According to HSE06+D3, SnZrHfSe6 (R3) has a theoretical band-gap energy of 0.81 eV.

At the DFT (PBEsol) level, a (010) slab of Cu2I3 (Cc) (film 6.1 angstroms in thickness) shows a work function of 5.76 eV.

According to r2SCAN meta-GGA, BaCa3Pd (Pm-3m) has an electronic density of states near the Fermi level (within about 0.4 eV) of 0.847 states/eV per atom.

According to DFT (PBEsol), a (11-20) slab of CuAcTeO6 (P312) (film 7.8 angstroms in thickness) (remark: doubtful) has a surface energy of 1.03 J m⁻².

According to r2SCAN meta-GGA, a gold-for-silver substitution (AuAg) (11-fold site) in Cu2Ag3La2 (C2/m) (substitution level 1/12) has an electronic density of states near the Fermi level (within about 0.4 eV) of 0.589 states/eV per atom.

According to MGGAC, Sn7Ge4Si (P3m1) has an electronic density of states near the Fermi level (within about 0.4 eV) of 0.046 states/eV per atom.

According to DFT (PBEsol), a (100) slab of WVTi (P4/nmm) (film 7.7 angstroms in thickness) has a work function of 3.76 eV.

At the DFT (PBEsol) level, GaTa4Hf4Si3 (P2) shows an E_form of -0.61 eV/atom.

At the DFT-LDA level, Al2Ti (Pmmn) shows an electronic density of states near the Fermi level (within about 0.2 eV) of 0.714 states/eV per atom.

At the DFT (PBEsol) level, a cadmium-for-aluminum substitution (CdAl) (10-fold site) in AlLa (Cmcm) (substitution level 1/16) shows an electronic density of states near the Fermi level (within about 0.4 eV) of 0.710 states/eV per atom.

At the r2SCAN meta-GGA level, a (010) slab of Al6Cu2NiPt (Cm) (film 4.1 angstroms in thickness) shows an electronic density of states near the Fermi level (within about 0.2 eV) of 0.469 states/eV per atom.

At the r2SCAN+D3(BJ) level, ZrHf4S8Te2 (C2/m) shows a volume per atom of 24.9 Å³ per atom.